DFT results

gaseous P(NMe2), name: (dimethylamido)phosphorus
functional: binary-encounter-Bethe (BEB) theory on Hartree-Fock orbitals with an ωB97M-V threshold
remark: not checked against measurements
total electron-impact ionization cross section at 50 eV: 11.4 Å²
total electron-impact ionization cross section at 70 eV: 11.8 Å²
total electron-impact ionization cross section at 100 eV: 11.2 Å²
total electron-impact ionization cross section at 200 eV: 8.65 Å²
total electron-impact ionization cross section at 500 eV: 4.97 Å²
total electron-impact ionization cross section at 1000 eV: 2.99 Å²